Relaxed structures from a DFT study of these cases:
- the reaction Co* + F* + Hhfac(g) → Co(hfac)* + HF(g) at a top Co atom (originally bonded to 5 F) on CoF2(110)
- the reaction Co(hfac)* + F* → Co vacancy + CoF(hfac)(g) at a top Co atom (originally bonded to 5 F) on CoF2(110)
- the reaction Co* + 2 F* → Co vacancy + CoF2(g) at a top Co atom (originally bonded to 5 F) on CoF2(110)
- the reaction Co* + 2 F* + Hhfac(g) → Co vacancy + CoF(hfac)(g) + HF(g) at a top Co atom (originally bonded to 5 F) on CoF2(110)
- the vacancy left by removing a top Co atom (originally bonded to 5 F) and 2 F on CoF2(110)
- the etch reaction CoF2(s) + Hhfac(g) → CoF(hfac)(g) + HF(g) of bulk CoF2 (P42/mnm)
- a top Co atom (originally bonded to 5 F) carrying 1 hfac (the surface has 1 F fewer) on CoF2(110)

They can include metastable forms and reference structures, such as a clean host or a free molecule. Learned potentials proposed many of the starting structures, and made any amorphous part.

A slab (C5Co36F77HO2), relaxed in r2SCAN+rVV10 with the first 30 atoms held:
121
Lattice="11.5765 0 0 -4.1447 10.8092 0 0 0 27.5" pbc="T T F"
F 0.19 0.276 6.003
F 9.145 2.075 6.001
F 6.523 3.876 6
F 3.904 5.678 6.001
F 1.286 7.481 6.003
F -1.335 9.284 6.003
F 6.504 1.039 6.898
F 3.883 2.842 6.898
F 1.262 4.644 6.903
F -1.357 6.446 6.908
F 7.601 8.246 6.908
F 4.981 10.047 6.903
Co 10.297 0.946 7.121
Co 7.676 2.747 7.12
Co 5.057 4.548 7.12
Co 2.437 6.349 7.122
Co -0.183 8.152 7.122
Co -2.804 9.954 7.122
Co 4.515 0.954 7.244
Co 1.894 2.757 7.248
Co 2.992 9.961 7.248
F 2.507 0.842 7.344
F -0.114 2.643 7.347
F 8.842 4.444 7.35
Co -0.726 4.559 7.258
F 6.224 6.244 7.349
Co 8.232 6.361 7.263
F 3.605 8.045 7.347
Co 5.613 8.161 7.257
F 0.984 9.848 7.343
F 8.844 1.651 8.481
F 6.236 3.454 8.492
F 3.617 5.25 8.486
F 0.993 7.063 8.496
F -1.623 8.863 8.502
F 7.335 10.662 8.494
F 4.538 0.991 9.218
F 1.924 2.787 9.215
F -0.725 4.587 9.228
F 8.251 6.369 9.239
F 5.644 8.174 9.217
F 3.001 10.009 9.211
F 2.039 0.155 10.397
F -0.574 1.949 10.373
F 8.371 3.75 10.425
F 5.745 5.555 10.404
F 3.123 7.364 10.369
F 0.51 9.169 10.4
Co 3.162 1.788 10.493
Co 8.956 1.774 10.457
Co 0.544 3.589 10.483
Co 6.322 3.588 10.475
Co 3.694 5.392 10.47
Co 9.496 5.392 10.543
Co 1.078 7.193 10.494
Co 6.88 7.187 10.513
Co -1.537 8.99 10.503
Co 4.25 8.995 10.455
F 5.385 10.616 10.548
Co 1.627 10.805 10.496
Co 7.426 10.786 10.493
F 6.903 1.624 10.593
F 4.28 3.425 10.587
F 1.657 5.228 10.564
F -0.961 7.027 10.603
F 8 8.822 10.591
F 5.491 8.044 11.745
F 4.414 0.825 11.796
F 1.814 2.622 11.773
F -0.766 4.424 11.779
F 8.127 6.237 11.812
F 2.905 9.827 11.754
F 9.036 1.771 12.434
F 0.051 0.054 12.487
F 6.327 3.635 12.483
F 3.693 5.471 12.456
F 1.148 7.291 12.487
F -1.47 9.095 12.494
F 6.495 1.008 13.668
Co 1.845 2.661 13.738
Co 7.672 2.659 13.696
F 8.836 4.275 13.675
F 6.088 6.186 13.748
F -1.39 6.391 13.739
Co 5.559 8.11 13.701
Co 2.941 9.88 13.71
Co 4.471 0.874 13.77
F 3.866 2.807 13.782
Co -0.749 4.494 13.758
Co 4.963 4.522 13.787
F 1.267 4.576 13.804
Co 8.159 6.246 13.803
F 7.54 8.21 13.783
F 4.94 10.016 13.817
Co 10.276 0.89 13.878
Co 2.382 6.301 13.881
Co -0.232 8.087 13.881
Co -2.853 9.871 13.897
F 2.478 0.781 14.02
F -0.142 2.565 13.952
F 3.554 7.988 13.961
F 0.964 9.789 13.994
F 8.841 1.732 14.969
O 6.329 3.607 15.036
F 3.667 5.303 15.011
F 0.989 7.057 15.031
F -1.566 8.931 15.039
F 7.37 10.736 15.041
O 8.073 5.811 15.697
F 5.298 1.353 16.102
F -0.918 4.486 16.092
C 6.54 3.386 16.276
C 8.395 4.949 16.534
C 5.531 2.431 16.919
C 7.593 3.889 17.012
F 4.357 3.046 17.074
C -1.739 5.075 17.053
F -1.349 6.325 17.179
H 7.849 3.426 17.954
F 5.925 1.949 18.093
F -1.511 4.417 18.184

A slab (C5Co36F77HO2), relaxed in r2SCAN+rVV10 with the first 30 atoms held:
121
Lattice="11.5765 0 0 -4.1447 10.8092 0 0 0 27.5" pbc="T T F"
F 0.19 0.276 6.003
F 9.145 2.075 6.001
F 6.523 3.876 6
F 3.904 5.678 6.001
F 1.286 7.481 6.003
F -1.335 9.284 6.003
F 6.504 1.039 6.898
F 3.883 2.842 6.898
F 1.262 4.644 6.903
F -1.357 6.446 6.908
F 7.601 8.246 6.908
F 4.981 10.047 6.903
Co 10.297 0.946 7.121
Co 7.676 2.747 7.12
Co 5.057 4.548 7.12
Co 2.437 6.349 7.122
Co -0.183 8.152 7.122
Co -2.804 9.954 7.122
Co 4.515 0.954 7.244
Co 1.894 2.757 7.248
Co 2.992 9.961 7.248
F 2.507 0.842 7.344
F -0.114 2.643 7.347
F 8.842 4.444 7.35
Co -0.726 4.559 7.258
F 6.224 6.244 7.349
Co 8.232 6.361 7.263
F 3.605 8.045 7.347
Co 5.613 8.161 7.257
F 0.984 9.848 7.343
F 8.851 1.655 8.489
F 6.231 3.454 8.491
F 3.612 5.239 8.475
F 0.99 7.06 8.492
F -1.625 8.863 8.503
F 7.335 10.662 8.498
F 4.538 0.991 9.219
F 1.931 2.783 9.216
F -0.722 4.588 9.22
F 8.236 6.38 9.24
F 5.643 8.171 9.226
F 3.007 10.005 9.213
F 2.041 0.156 10.401
F -0.575 1.948 10.378
F 8.371 3.748 10.405
Co 3.69 5.396 10.445
F 5.746 5.553 10.415
F 3.119 7.367 10.354
F 0.509 9.168 10.393
Co 3.166 1.787 10.499
Co 8.954 1.775 10.474
Co 0.544 3.585 10.469
Co 6.329 3.583 10.471
F 1.649 5.228 10.548
Co 9.49 5.392 10.516
Co 1.076 7.195 10.487
Co 6.877 7.19 10.542
Co -1.538 8.989 10.504
Co 4.253 8.997 10.471
Co 1.629 10.802 10.494
Co 7.426 10.785 10.497
F 6.905 1.62 10.587
F 4.286 3.426 10.599
F -0.962 7.025 10.597
F 8 8.823 10.603
F 5.385 10.622 10.568
F 4.422 0.822 11.799
F 1.809 2.63 11.772
F -0.787 4.41 11.752
F 8.155 6.217 11.814
F 5.491 8.063 11.773
F 2.897 9.829 11.759
F 3.666 5.487 12.416
F 0.065 0.076 12.491
F 9.027 1.802 12.461
F 6.37 3.614 12.478
F 1.13 7.281 12.481
F -1.463 9.094 12.495
F 6.495 1.015 13.705
Co 1.837 2.664 13.735
F 3.862 2.819 13.74
F 8.847 4.294 13.747
Co -0.74 4.51 13.711
Co 4.968 4.518 13.669
F 6.076 6.176 13.671
F 7.562 8.198 13.737
Co 2.945 9.894 13.718
Co 4.47 0.882 13.774
Co 7.684 2.661 13.789
F 1.265 4.588 13.808
Co 8.157 6.246 13.809
F -1.371 6.386 13.804
Co 5.562 8.109 13.75
F 4.939 10.024 13.814
Co 10.275 0.89 13.887
Co 2.388 6.318 13.863
F 3.539 8.001 13.947
Co -0.224 8.096 13.891
Co -2.85 9.871 13.891
F 2.475 0.794 14.026
F -0.154 2.589 13.967
F 0.962 9.798 13.999
F 3.704 5.307 14.945
F 8.86 1.711 15.014
O 6.308 3.598 15.038
F 1.015 7.071 15.03
F -1.566 8.943 15.041
F 7.375 10.722 15.039
O 7.789 5.974 15.704
F 5.11 1.53 16.069
F 5.66 7.982 16.086
C 5.911 3.777 16.235
C 6.862 6.007 16.534
C 5.001 2.673 16.811
F 3.712 3.026 16.784
C 6.084 4.923 16.988
C 6.508 7.417 17.04
F 7.557 8.204 17.132
H 5.5 5.044 17.89
F 5.322 2.36 18.063
F 5.833 7.431 18.184

A slab (C5Co36F77HO2), relaxed in r2SCAN+rVV10 with the first 30 atoms held:
121
Lattice="11.5765 0 0 -4.1447 10.8092 0 0 0 27.5" pbc="T T F"
F 0.19 0.276 6.003
F 9.145 2.075 6.001
F 6.523 3.876 6
F 3.904 5.678 6.001
F 1.286 7.481 6.003
F -1.335 9.284 6.003
F 6.504 1.039 6.898
F 3.883 2.842 6.898
F 1.262 4.644 6.903
F -1.357 6.446 6.908
F 7.601 8.246 6.908
F 4.981 10.047 6.903
Co 10.297 0.946 7.121
Co 7.676 2.747 7.12
Co 5.057 4.548 7.12
Co 2.437 6.349 7.122
Co -0.183 8.152 7.122
Co -2.804 9.954 7.122
Co 4.515 0.954 7.244
Co 1.894 2.757 7.248
Co 2.992 9.961 7.248
F 2.507 0.842 7.344
F -0.114 2.643 7.347
F 8.842 4.444 7.35
Co -0.726 4.559 7.258
F 6.224 6.244 7.349
Co 8.232 6.361 7.263
F 3.605 8.045 7.347
Co 5.613 8.161 7.257
F 0.984 9.848 7.343
F 8.847 1.651 8.484
F 6.232 3.451 8.49
F 3.613 5.243 8.481
F 0.99 7.061 8.494
F -1.625 8.862 8.504
F 7.334 10.659 8.496
F 4.54 0.994 9.22
F 1.934 2.786 9.214
F -0.725 4.596 9.222
F 8.245 6.377 9.243
F 5.651 8.174 9.22
F 3.004 10.012 9.211
F 2.042 0.157 10.395
F -0.572 1.949 10.361
F 8.372 3.752 10.403
F 5.748 5.557 10.397
F 3.122 7.368 10.351
F 0.51 9.171 10.394
Co 3.166 1.79 10.501
Co 8.959 1.778 10.464
Co 0.545 3.588 10.462
Co 6.327 3.588 10.472
Co 3.694 5.397 10.457
Co 9.486 5.397 10.534
Co 1.077 7.196 10.49
Co 6.885 7.185 10.532
Co -1.536 8.991 10.505
Co 4.253 8.997 10.455
Co 1.631 10.807 10.499
Co 7.429 10.787 10.494
F 6.908 1.625 10.596
F 4.285 3.429 10.601
F 1.654 5.23 10.564
F -0.962 7.027 10.604
F 8.001 8.823 10.606
F 5.386 10.621 10.566
F -0.785 4.408 11.749
F 5.494 8.047 11.746
F 4.417 0.823 11.8
F 1.807 2.636 11.771
F 8.14 6.228 11.843
F 2.907 9.824 11.754
F 9.057 1.817 12.444
F 3.696 5.504 12.435
F 0.069 0.08 12.487
F 6.377 3.668 12.474
F 1.144 7.297 12.483
F -1.461 9.098 12.496
F 6.519 1.041 13.646
Co 1.866 2.701 13.733
Co 7.698 2.69 13.737
F 3.884 2.842 13.732
F 8.883 4.301 13.743
Co -0.712 4.539 13.702
Co 4.984 4.551 13.729
F 6.091 6.224 13.749
Co 5.595 8.155 13.7
Co 2.966 9.919 13.712
Co 4.493 0.902 13.776
F 1.282 4.625 13.812
F -1.361 6.414 13.777
F 7.578 8.226 13.792
F 4.968 10.052 13.802
Co 10.297 0.927 13.883
Co 2.417 6.349 13.875
Co 8.167 6.252 13.854
Co -0.218 8.112 13.895
Co -2.827 9.904 13.898
F 2.491 0.827 14.012
F -0.129 2.617 13.966
F 3.589 8.025 13.952
F 0.994 9.824 14.009
F 8.858 1.739 14.99
O 6.338 3.649 15.015
F 3.703 5.332 14.981
F 1.066 7.152 15.033
F -1.501 9.037 15.045
F 7.394 10.766 15.037
O 8.003 5.926 15.754
F 5.244 1.428 16.004
C 6.257 3.576 16.288
F 3.996 3.037 16.746
C 5.236 2.548 16.804
C 7.764 5.44 16.872
C 6.935 4.344 17.207
F -1.781 6.155 17.824
F 5.475 2.136 18.042
C 8.472 6.19 18.021
F 8.083 7.468 18.036
H 6.809 4.121 18.255
F 8.218 5.661 19.226

A slab (C5Co36F77HO2), relaxed in r2SCAN+rVV10 with the first 30 atoms held:
121
Lattice="11.5765 0 0 -4.1447 10.8092 0 0 0 27.5" pbc="T T F"
F 0.19 0.276 6.003
F 9.145 2.075 6.001
F 6.523 3.876 6
F 3.904 5.678 6.001
F 1.286 7.481 6.003
F -1.335 9.284 6.003
F 6.504 1.039 6.898
F 3.883 2.842 6.898
F 1.262 4.644 6.903
F -1.357 6.446 6.908
F 7.601 8.246 6.908
F 4.981 10.047 6.903
Co 10.297 0.946 7.121
Co 7.676 2.747 7.12
Co 5.057 4.548 7.12
Co 2.437 6.349 7.122
Co -0.183 8.152 7.122
Co -2.804 9.954 7.122
Co 4.515 0.954 7.244
Co 1.894 2.757 7.248
Co 2.992 9.961 7.248
F 2.507 0.842 7.344
F -0.114 2.643 7.347
F 8.842 4.444 7.35
Co -0.726 4.559 7.258
F 6.224 6.244 7.349
Co 8.232 6.361 7.263
F 3.605 8.045 7.347
Co 5.613 8.161 7.257
F 0.984 9.848 7.343
F 8.844 1.649 8.481
F 6.233 3.452 8.49
F 3.616 5.249 8.484
F 0.991 7.062 8.496
F -1.624 8.861 8.504
F 7.335 10.659 8.494
F 4.545 0.995 9.219
F 1.937 2.792 9.211
F -0.724 4.604 9.221
F 8.247 6.382 9.244
F 5.652 8.177 9.221
F 3.009 10.013 9.212
F 2.046 0.161 10.389
F -0.572 1.953 10.351
F 8.373 3.756 10.399
F 5.75 5.561 10.403
F 3.124 7.373 10.357
F 0.515 9.172 10.39
Co 3.172 1.792 10.496
Co 8.96 1.782 10.457
Co 0.544 3.593 10.459
Co 6.328 3.592 10.472
Co 3.696 5.401 10.464
Co 9.487 5.402 10.535
Co 1.081 7.199 10.494
Co 6.887 7.19 10.536
Co -1.532 8.996 10.504
Co 4.255 9.002 10.459
Co 1.636 10.806 10.497
Co 7.432 10.791 10.49
F 6.91 1.628 10.6
F 4.286 3.432 10.596
F 1.655 5.233 10.567
F -0.959 7.031 10.616
F 8.004 8.827 10.606
F 5.39 10.625 10.565
F 5.491 8.051 11.748
F 4.429 0.818 11.795
F 1.797 2.624 11.754
F -0.788 4.41 11.75
F 8.143 6.228 11.845
F 2.913 9.839 11.766
F 9.054 1.819 12.435
F 3.697 5.509 12.444
F 0.07 0.084 12.482
F 6.379 3.66 12.474
F 1.157 7.307 12.487
F -1.456 9.11 12.494
F 3.873 2.853 13.645
F 6.503 1.037 13.731
Co 1.858 2.704 13.712
Co 7.704 2.678 13.731
Co -0.726 4.539 13.707
Co 4.993 4.544 13.737
F 6.074 6.225 13.745
Co 5.578 8.156 13.702
Co 2.95 9.914 13.727
Co 4.475 0.917 13.769
F 8.868 4.31 13.755
F 1.274 4.621 13.786
F -1.372 6.412 13.799
F 7.561 8.228 13.765
F 4.953 10.052 13.808
Co 10.3 0.922 13.874
Co 2.412 6.333 13.884
Co 8.156 6.262 13.858
Co -0.211 8.117 13.89
Co -2.835 9.898 13.893
F 2.484 0.828 14.016
F -0.131 2.617 13.956
F 3.573 8.021 13.977
F 0.97 9.823 13.996
F 8.888 1.755 14.981
O 6.375 3.618 15.014
F 3.688 5.283 14.99
F 1.026 7.09 15.031
F -1.549 8.969 15.038
F 7.388 10.755 15.032
O 7.903 5.997 15.758
F 4.693 1.8 16.005
C 6.334 3.518 16.287
F 6.646 1.214 16.74
C 5.743 2.195 16.803
C 7.527 5.598 16.872
C 6.801 4.43 17.205
F 7.529 7.765 17.795
F 5.276 2.267 18.042
C 7.973 6.526 18.024
F -2.269 6.56 18.085
H 6.634 4.235 18.253
F 7.511 6.133 19.219

A molecule (C5CoF7HO2, net moment 3 μB), relaxed in r2SCAN+rVV10:
16
C5CoF7HO2
Co 0.522 1.313 -2.169
F 0.89 2.182 -3.63
O -0.875 0.146 -1.681
C -0.988 -0.43 -0.557
C -2.229 -1.327 -0.462
F -3.335 -0.595 -0.63
F -2.194 -2.259 -1.419
F -2.314 -1.946 0.721
C -0.129 -0.32 0.532
C 1.006 0.483 0.475
C 1.931 0.58 1.695
F 1.529 -0.209 2.698
F 3.174 0.225 1.356
F 1.962 1.84 2.143
O 1.396 1.186 -0.504
H -0.345 -0.87 1.433

A molecule (C5CoF7HO2, net moment 3 μB), relaxed in r2SCAN+rVV10:
16
C5CoF7HO2
Co 0.563 -2.447 0.628
F 0.943 -4.078 1.096
O -1.062 -1.507 0.463
C -1.17 -0.283 0.149
C -2.624 0.204 0.115
F -3.325 -0.511 -0.771
F -3.186 0.047 1.318
F -2.716 1.495 -0.224
C -0.138 0.6 -0.15
C 1.191 0.187 -0.135
C 2.303 1.185 -0.479
F 3.139 1.311 0.558
F 1.82 2.397 -0.776
F 3.003 0.746 -1.53
O 1.628 -0.971 0.14
H -0.371 1.622 -0.402
